Computed values

## Sr2PbO4-type cadmium orthostannate
HSE12 results
calculated maximum gap around the Fermi energy: 2.600 eV
calculated ε(lowest unoccupied) − ε(highest occupied): 2.600 eV